Calculated properties

* LaCuO3 (R-3c), Mn substituting for Cu, 1 in 8: HSE06 (remark: doubtful: it includes the strain energy of another functional's geometry) energy of substitution -8.66 eV
* InGa2P3 (P3m1, #156), neutral vacancy on the Ga sublattice (VGa) (site 1 of 4), 36-atom cell: HSE06 (remark: doubtful: a hybrid seldom loses a moment, so this one has probably kept a false state from its start) calculated largest spacing between adjacent energy levels near the Fermi level 1.177 eV, calculated E_gap (HOMO-LUMO) 0.000 eV, total spin moment per cell 0.000 Bohr magnetons, maximum local spin moment 0.005 Bohr magnetons
* TiSe (Pnma), (110) surface, 7.5 Å film: r²SCAN ionization potential (IP) 3.87 eV
* (001)-oriented Sr2CuP2O8 surface (C2/m, #12), 18.8 Å film: optB88-vdW (remark: not the ground state) conduction band minimum below the vacuum level 5.03 eV
* SnGe2 (I41/amd), (101) surface, 8.2 Å film, hydrogen-capped: N12 (remark: doubtful: it includes the strain energy of another functional's geometry) surface energy referenced to the bulk and molecular H2 0.400 J/m²
* V5O12 (P1, #1), Ti substituting for vanadium (Ti(V)) (site 5 of 5), 10% Ti: PBEsol+DMFT largest local d moment surviving at long times in the paramagnet 0.870 Bohr magnetons, largest instantaneous d-shell moment m_inst 1.622 Bohr magnetons
* ordered Sn1.5Ge0.5O3 (R3, #146): r2SCAN+rVV10 E_form -1.64 eV per atom
* CdCl2 (cadmium dichloride) (R-3m, #166), isolated sheet, 2 layers: PBEsol+D3(BJ) conduction band minimum below the vacuum level 4.28 eV
* (001)-oriented TaCo2B4 surface (Immm, #71), 18.5 Å film: LDA (remark: doubtful: it includes the strain energy of another functional's geometry) surface energy per unit area 3.05 J/m²
* (100)-oriented FrK2NbO4 surface (I-42m, #121), 13.0 Å film: HISS conduction band minimum below the vacuum level 1.86 eV
* Sr3Au2Ge2, (001) thin film, about 14 Å thick (on the ordered crystal's own axes), with Ba for the outermost Sr: r²SCAN D(E) averaged from about 0.2 eV below to about 0.2 eV above E_F 0.831 states/eV per atom
* ZnIn8 (I4/mmm, #139): r²SCAN (remark: doubtful) D(E) averaged from about 0.2 eV below to about 0.2 eV above E_F 0.374 states/eV per atom
* (11-20)-oriented Ti4SnC2Se surface (P-6m2, #187), 6.4 Å film: r2SCAN+rVV10 surface energy per unit area 2.32 J/m²
* SrPtAuSn2, (100) thin film, about 9 Å thick (on the ordered crystal's own axes), with Pb for the outermost Sn: r²SCAN work function Φ 3.83 eV
* LiFeTi2O6 (R3, #146), Zn substituting for Li (ZnLi), 1 in 4: HSE06 (remark: not the ground state) calculated largest spacing between adjacent energy levels near the Fermi level 2.864 eV, calculated E_gap (HOMO-LUMO) 0.000 eV, total spin moment per cell 19 Bohr magnetons, maximum local spin moment 4.218 Bohr magnetons
* Sc6Sn2Si (P-62m), (10-10) surface, 13.3 Å film: HSE06 D(E) averaged from about 0.2 eV below to about 0.2 eV above E_F 0.941 states/eV per atom